Computed values

1. Hf(HN(CH3)2)N adsorbed on Hf/N-terminated HfN(100): optB88-vdW//rev-vdW-DF2 (remark: the same calculation in rev-vdW-DF2 missed its lab check; the program warned about an electronic state) reaction energy to form it from solid hafnium and gaseous CH4, NH3 and H2 0.71 eV
2. Ru(0001), with a quarter layer of O in hcp hollows (2×2), surface Ru atom (bonded to H and 9 Ru; 1.2 Å below the adsorbate-free surface's top heavy atom; one of 3 alike) beside intact adsorbed GaEt3, coverage 0.99 per nm²: RPBE ΔSCF on r²SCAN+rVV10 geometries (remark: its lab check passed, but had no case like this; at best metastable, as a reacted form is lower) Ru 3d5/2 BE (vs. EF, one-point calibration to experiment) 279.59 eV, Ru 3d5/2 relative binding energy (substrate line set to zero) -0.41 eV
3. a-InGaZnO4 (cooling rate 270 K/ps), Zn atom (with a share of the trapped electrons; neighbours O at 1.98, 2.12 and 2.14 Å; nearest metal Zn at 2.57 Å; 1.67 Å from the defect) at an O vacancy (charge 0; the missing O was bonded to 1 In and 2 Zn; nearest metals Zn at 1.7 Å, Zn at 1.7 Å, In at 2.5 Å, Ga at 3.6 Å and Zn at 3.6 Å): LAK on r²SCAN geometries (remark: such values missed their lab check; a learned potential made the glass) ⁶⁷Zn NMR quadrupolar coupling parameter C_Q -22.8 MHz, EFG asymmetry parameter η 0.26
4. SiBrI3(a) → SiI3(a) + Br(a) on the Si-terminated (112) face of the tetragonal polymorph of MoSi2: harmonic transition-state theory on RPBE//rev-vdW-DF2 (remark: the reactant is unbound in this method, so this means little) decadic logarithm of the forward rate coefficient in s⁻¹ at 200 °C 11.7, decadic logarithm of the forward rate coefficient in s⁻¹ at 300 °C 11.9, decadic logarithm of the forward rate coefficient in s⁻¹ at 400 °C 12.1
5. monoclinic (P21/c) Hf0.5Zr0.5O2 with Sr on 3.12% of the cation sites and compensating vacancies on 1.56% of the O sites, clamped to the polar phase's (001) plane at -3% biaxial strain, in its own lowest orientation, one quasi-random Zr16Hf15SrO63 cell: r²SCAN+rVV10 mean net Bader charge of Sr 1.58 e, mean net Bader charge of Hf 2.71 e, mean net Bader charge of Zr 2.67 e, mean net Bader charge of O -1.35 e
6. gas-phase DEA channel CF3OCHF2 + e⁻ → CHF2O + CF3⁻, parent molecule: difluoromethyl trifluoromethyl ether: CCSD(T)//ωB97X-D3(BJ) (remark: not checked against measurements) thermochemical threshold Eth(0 K) 2.74 eV
7. SiPh(OMe)3 adsorbed on amorphous SiO2 with 4.1 OH per nm², coverage 0.69 per nm², intact: r²SCAN+rVV10 (remark: one small patch, and a learned potential made the glass; the surface is metastable, as it has a lower form) sum of the net atomic Bader charges over the adsorbate 0.09 e, vacuum energy level shift on adsorption -0.39 eV
8. hydroxylated (-111) surface of monoclinic HfO2 with 2.3 terminal and 2.3 bridging OH groups per nm², C atom (bonded to O and 2 C, and to O of the surface) of intact adsorbed hexafluoroacetylacetone (enol), coverage 0.76 per nm²: r²SCAN ΔSCF on r²SCAN+rVV10 geometries (remark: its lab check passed, but had no case like this; at best metastable, as a reacted form is lower; a bond of the surface opens) C 1s core-level binding energy (CLBE, from the surface's pre-adsorption vacuum level, aligned to one measured peak) 294.12 eV
9. amorphous In-Ga-Zn-O (In:Ga:Zn = 4:2:3), O atom (bonded to 1 Ga and 2 Zn; to 1 Ga and 3 Zn without the defect; 3.33 Å from the defect) at an O vacancy (charge +2; the missing O was bonded to 1 In, 2 Ga and 1 Zn; nearest metals In at 2.2 Å, Ga at 2.2 Å, Ga at 2.4 Å, Zn at 3.1 Å and Ga at 3.2 Å): LAK on r²SCAN geometries (remark: such values missed their lab check; a learned potential made the glass; the structure isn't a minimum in HSE06) ¹⁷O quadrupolar coupling constant C_Q 3.77 MHz
10. the reactant complex of the gas-phase reaction SiCl3(CH2CH2CH3) + Si(OCH3)(OSiH3)3 → SiCl2(OCH3)(CH2CH2CH3) + SiCl(OSiH3)3, singlet; second reactant: a molecular model of a methoxy group; surface modeled: silica: ωB97X-D3(BJ) S − ΣS(free reactants) at 298 K, 1 bar -202.8 J/(mol K), Hirshfeld partial charge summed over the first reactant's atoms 0.09 e
11. bond cleavage in CH3C(CH)CH2* yielding CH3C(CH)CH* + H* on ε-TaN(10-11) terminated by N atoms: r²SCAN+rVV10//rev-vdW-DF2 (remark: the same calculation in rev-vdW-DF2 missed its lab check) energy barrier for the surface reaction from the adsorbed initial state 0.68 eV
12. c-C(CH2CH3)CH2CH2CH2CH/Rh(111): detailed balance with unit sticking on optB88-vdW//rev-vdW-DF2 (remark: the same calculation in rev-vdW-DF2 missed its lab check on binding energies) lg(k_des/s⁻¹) at T = 200 °C 2.6, lg(k_des/s⁻¹) at T = 300 °C 5.3, lg(k_des/s⁻¹) at T = 400 °C 7.1
13. *CH3NCH2 → *CH2NCH2 + *H on the Al/Co-terminated CoAl(110) facet: RPBE//rev-vdW-DF2 (remark: not checked against measurements) energy of reaction with all species adsorbed separately 0.04 eV
14. Mo((CH3)3CN)2(HN(CH3)2)(N(CH3)2)(NH2) adsorbed on Mo/N-terminated β-Mo2N(001): RPBE//rev-vdW-DF2 (remark: the same calculation in rev-vdW-DF2 missed its lab check; some starts fell apart, so it may be short-lived) reaction energy to form it from solid molybdenum and gaseous CH4, NH3 and H2 12.18 eV
15. (001)-oriented TiO2/HfO2 superlattice in the rutile structure, 1 and 1 cation planes in turn, stress-free, space group Cmm2, the ideal rutile cell's axes a ≤ b, single domain at 0 K and fixed strain: GGA-PBEsol (remark: the same calculation in r2SCAN+rVV10 missed its lab check; the cell is polar, so this may be a frozen ferroelectric's response; its symmetry isn't settled; undoped rutile TiO2 comes out much too soft) k value normal to the layers between fields of ±1 MV/cm 28.7, polarization induced by 1 MV/cm (normal to the layers, in the stiffer sense) 2.42 μC/cm², energy density stored at 1 MV/cm (normal to the layers, in the stiffer sense) 1.21 J/cm³, polarization induced by 1 MV/cm (normal to the layers, in the softer sense) 2.49 μC/cm², energy density stored at 1 MV/cm (normal to the layers, in the softer sense) 1.24 J/cm³
16. Cl_S defect in a free-standing 1T-PtS2 monolayer: HSE (remark: a hybrid suits the metal reservoir poorly; not checked against measurements) neutral-defect formation energy versus Cl2(g) and α-S 0.67 eV
17. an isolated pair of neutral Ca and Kr atoms, lowest electronic state found, spin-unrestricted: scalar-relativistic r²SCAN ⟨S²⟩(R = 0.25 Å) 0.00, ⟨S²⟩(R = 0.3 Å) 0.00, ⟨S²⟩(R = 0.35 Å) 0.00, ⟨S²⟩(R = 0.4 Å) 0.00, ⟨S²⟩(R = 0.45 Å) 0.00, ⟨S²⟩(R = 0.5 Å) 0.00
18. diamond cubic Si [Fd-3m], Ga on Si's site next to Zn on Si's site, charge 0, spin 1/2, about Cs symmetry, nucleus: Si with 3 Si at 2.32 to 2.36 Å and 1 Zn at 2.39 Å, with the most spin, mean of 2 alike: DD-PBE0 on HSE06 geometries (remark: probably depends on the cell's size; the isotropic part lacks core polarization) ²⁹Si isotropic hyperfine coupling constant -31.1 MHz, ²⁹Si anisotropic hyperfine parameter b (with A∥ = a + 2b) -15.1 MHz
19. polar o-HfO2 co-doped on the cation sublattice with Sc (3.12%) and Ta (3.12%), stress-free, one quasi-random Hf30ScTaO64 cell, uniform polarization reversal with the polar and spacer layers swapping roles: DFT-LDA (remark: the same calculation in r2SCAN+rVV10 missed its lab check; real films switch at far lower fields) forward-switching intrinsic Ec, from the steepest gradient of the energy–polarization path 20.9 MV/cm, theoretical intrinsic coercivity from the steepest slope of the polarization-reversal path, backward 20.9 MV/cm
20. (B, H) co-doped rutile TiO2 (1 Ti-site B and 1 interstitial H in 8 f.u.), lowest arrangement found, stress-free, space group P1, the ideal rutile cell's axes a ≤ b, single domain at 0 K and fixed strain: DFT-LDA (remark: the same calculation in r2SCAN+rVV10 missed its lab check; the cell is polar, so this may be a frozen ferroelectric's response; undoped rutile TiO2 comes out much too soft) mean static dielectric constant ε0 74.5, static k-value in the a direction 73.2, zero-frequency dielectric constant for E ∥ b 81.7, static εr along c 68.7
21. metal-to-metal interface of bcc Mo(110) with an interfacial S dose of 12.5 × 10¹⁴ at/cm², listed from the bottom up, close-packed rows parallel: r²SCAN (remark: an idealized interface) net Bader charge of the S normalized to interface area -11.3 e/nm²
22. Pbcn-phase HfO2 with Er substituting 6.25% of the cations, compensated by O vacancies at 1.56% of O sites, stress-free, one quasi-random Hf30Er2O63 cell: HSE06 on r²SCAN+rVV10 geometries (remark: not checked against measurements) ΔE vs. Pca2_1 29.9 meV per formula unit
23. amorphous oxide of In and Ga in the atomic ratio 1:5, O atom (bonded to 1 In and 2 Ga; 1.69 Å from the defect) at interstitial H (charge +1; as a hydroxyl; nearest metals Ga at 2.4 Å, Ga at 2.5 Å, In at 2.5 Å, Ga at 2.8 Å and Ga at 2.9 Å): HSE06 on r²SCAN geometries (remark: such values missed their lab check; a learned potential made the glass; the sign means little, as η is near 1) ¹⁷O quadrupolar coupling constant C_Q 3.91 MHz
24. PtSi [Pnma], Pt on Si's site: RPBE + dilute-defect thermodynamics (remark: not checked against measurements; the crystal distorts easily, so it may depend on the cell) E_f,eff (low T, stoichiometric composition) 1.51 eV
25. the reaction CHNH2* → CHNH* + H* on Al-terminated RuAl(100): harmonic transition-state theory on RPBE//rev-vdW-DF2 decadic logarithm of the forward rate coefficient in s⁻¹ at 200 °C 7.6, decadic logarithm of the forward rate coefficient in s⁻¹ at 300 °C 8.6, decadic logarithm of the forward rate coefficient in s⁻¹ at 400 °C 9.3, log10 of the backward rate constant in site⁻¹ s⁻¹ at 300 °C and unit coverages 0.4
26. the reaction TiCl4(g) + 2 SiHCl3(g) + 4 H2(g) → TiSi2(s) + 10 HCl(g): ωB97M-V with measured sublimation enthalpies and rev-vdW-DF2's formation energy of the solid (remark: this method missed its lab check) 298 K reaction enthalpy 6.55 eV
27. Si2N2O [Cmc21], O on N's site, charge -2, spin 1/2, about C1 symmetry, nucleus: Si with 2 O at 1.71 to 1.75 Å and 2 N at 1.75 to 1.81 Å, 2.83 Å from the atom with the most spin: r²SCAN on HSE06 geometries (remark: this charge is never the stable one) Voronoi spin population of the atom 0.188 electrons
28. N on O's site in amorphous In-Ga-Zn oxide (In:Ga:Zn = 1:1:4): HISS (remark: a learned potential made the glass; not checked against measurements, and a related check on crystals missed) SD of the (+1/-1) CTL over sites 0.22 eV, σ[ε(+1/-1) − EV] over sites 0.21 eV
29. tantalum grain boundary diffusion in fcc copper at the Σ9 (221)[1-10] symmetric tilt GB: GGA-PBEsol (remark: the same calculation in r2SCAN missed its lab check) energy difference between substitutional Ta and the most stable state of Ta there 0.00 eV, relative energy of the substitutional Ta–vacancy pair on Cu sites, referenced to the most stable Ta state there 0.11 eV, relative stability of the Ta interstitial/interstitialcy (energy above the lowest-energy Ta state there) 0.85 eV
30. the reaction Ti(CH3CH(CH2)CH3)(N(CH3)2)2Cl* + H* → Ti(N(CH3)2)2Cl* + CH3CH(CH3)CH3* on Al-terminated Al3Ti(110): r²SCAN+rVV10//rev-vdW-DF2 (remark: this method puts whole depositions too far uphill) energy of reaction with all species adsorbed separately -0.96 eV
31. Pt in place of one Si atom in the top plane of the Si-terminated MnP-type RhSi(011) surface, axes b < a < c: r²SCAN+rVV10 on rescaled rev-vdW-DF2 geometries (remark: the same calculation in rev-vdW-DF2 missed its lab check on pure metals) substitution energy E_sub (Pt on the Si site, elemental solid reference states) 2.12 eV, segregation energy ΔE_seg referenced to a like site 4.2 Å beneath the surface (negative values favour this site) -1.09 eV
32. gaseous SiCl3(NMe2), name: trichloro(dimethylamino)silane: ωB97M-V//ωB97X-D3(BJ) proportion of N 2p character in the vertically ionised molecular orbital 67 %, proportion of H 1s character in the vertically ionised molecular orbital 17 %, proportion of Cl 3p character in the vertically ionised molecular orbital 8 %, proportion of C 2p character in the vertically ionised molecular orbital 4 %, rms radius of the orbital vacated by ionization without geometry relaxation 1.6 angstrom